Simulation summary

Cu2(SO4)3 (space group R-3, no. 148) by DFT-r2SCAN → electrons per atom (filled shells, Cu 3d) 8.9, band centre from the valence band top (filled shells, Cu 3d) -3.23 eV, electrons per atom (filled shells, S 3p) 1.2, band centre from the valence band top (filled shells, S 3p) -6.20 eV, electrons per atom (filled shells, O 2p) 4.9, band centre from the valence band top (filled shells, O 2p) -3.06 eV
C27H29NO6S (space group P1, no. 1) by r²SCAN+rVV10 → electrons per atom (filled shells, N 2p) 3.8, band centre from the valence band top (filled shells, N 2p) -3.78 eV, electrons per atom (filled shells, S 3p) 1.7, band centre from the valence band top (filled shells, S 3p) -7.14 eV
FeCoRh6 (space group P4/mmm) by DFT-r2SCAN → electrons per atom (filled shells, Fe 3d) 6.4, band centre from the Fermi level (filled shells, Fe 3d) -3.54 eV, electrons per atom (filled shells, Co 3d) 7.5, band centre from the Fermi level (filled shells, Co 3d) -3.12 eV, electrons per atom (filled shells, Rh 4d) 8.2, band centre from the Fermi level (filled shells, Rh 4d) -2.88 eV
Sr5MgGa4 (space group P4/mmm, no. 123) by DFT-r2SCAN → electrons per atom (filled shells, Ga 4s) 1.7, band centre from the Fermi level (filled shells, Ga 4s) -5.71 eV, electrons per atom (filled shells, Ga 4p) 2.7, band centre from the Fermi level (filled shells, Ga 4p) -1.13 eV
TlNiNpS3 (space group P21/m) by DFT-r2SCAN → electrons per atom (filled shells, Np 5f) 4.0, band centre from the Fermi level (filled shells, Np 5f) -0.99 eV, electrons per atom (filled shells, S 3p) 4.6, band centre from the Fermi level (filled shells, S 3p) -3.41 eV
MnAs4 (space group C2/m, no. 12) by DFT-r2SCAN → electrons per atom (filled shells, Mn 3d) 5.5, band centre from the Fermi level (filled shells, Mn 3d) -3.37 eV, electrons per atom (filled shells, As 4s) 1.7, band centre from the Fermi level (filled shells, As 4s) -11.43 eV, electrons per atom (filled shells, As 4p) 3.4, band centre from the Fermi level (filled shells, As 4p) -3.94 eV
NiC4N6 (space group P4_2/mnm, no. 136) by DFT-r2SCAN → electrons per atom (filled shells, Ni 3d) 8.2, band centre from the valence band top (filled shells, Ni 3d) -1.85 eV, electrons per atom (filled shells, C 2p) 2.1, band centre from the valence band top (filled shells, C 2p) -4.95 eV, electrons per atom (filled shells, N 2p) 3.8, band centre from the valence band top (filled shells, N 2p) -4.25 eV
Hf6SnC (space group R-3) by DFT-r2SCAN → electrons per atom (filled shells, C 2p) 3.4, band centre from the Fermi level (filled shells, C 2p) -3.80 eV